| formula | symmetry | functional | remark | result | lab value |
|---|---|---|---|---|---|
| Rb4AsH | C2/c | r²SCAN+rVV10 | - | magnitude of CQ(H) 0.0011 MHz; frequency of the uppermost H NQR line 0.001 MHz | - |
| BaPt2Zn | R-3m | DFT (r2SCAN) | - | small-sphere absorption in water over the 400–700 nm range 20 μm²/μm³; small-sphere absorption in water over the 700–1350 nm range 6.6 μm²/μm³ | - |
| CsCuCo2Cl8 | R-3 | r²SCAN+U+rVV10 | - | Cu magnetic moment -0.76 Bohr magnetons; Co magnetic moment 2.48 Bohr magnetons | - |
| NH4ScF4 | Pnma | r²SCAN+rVV10 | - | formation enthalpy -2.31 eV per atom | NH4ScF4 (phase not stated): formation enthalpy -2163 kJ/mol (298 K) |
| LaIrSn | Pnma | DFT (r2SCAN) | - | imaginary part of the interband dielectric function at 0.5 eV 49; imaginary part of the interband dielectric function at 0.75 eV 47; imaginary part of the interband dielectric function at 1 eV 43; imaginary part of the interband dielectric function at 1.25 eV 33; imaginary part of the interband dielectric function at 1.5 eV 20; imaginary part of the interband dielectric function at 2 eV 13 | - |
| Ba2AuGa7 | P-4m2 | DFT (r2SCAN) | metallic, and in good metals electrons carry most of the heat | K/μ 2.09; longitudinal wave velocity 3.60 km s⁻¹; transverse sound velocity 1.95 km s⁻¹; mean sound velocity vm 2.17 km s⁻¹; characteristic Debye temperature Θ 229 K; minimum lattice thermal conductivity κ_min 0.52 W/(m K) | - |
| LiZrPtTl | F-43m | r²SCAN shifted to the HSE06 gap | - | absorption coefficient at 589 nm from direct transitions 5.0 per μm; ideal solar cell efficiency for a 0.5 μm thick absorber with direct absorption only 11.4 % | - |
| YMn3Ni2 | Cmmm | DFT (r2SCAN) | - | modulus of rigidity (G) 54.9 GPa; Young's modulus of elasticity 139 GPa; negative ratio of transverse to axial strain 0.26; density ρ 6.56 g/cm3; bulk modulus of elasticity 95.9 GPa; universal anisotropy factor AU 0.21 | - |
| Zr2Al4C5 | R-3m | DFT (r2SCAN) | - | CIELAB lightness 66; a* value 9; b* 19; C* (CIELAB color) 21 | - |
| Mg3Ag4Ga2 | C2/m | DFT (r2SCAN) | - | DOS(EF) 0.27 per eV per atom | - |
| Sr2FeCrAsO3 | P4/nmm | hybrid DFT (HSE06) | - | calculated bandgap 1.19 eV | - |
| MgPd2Ga2 | P4/mbm | DFT (r2SCAN) | - | volume 15.8 Å3/atom | - |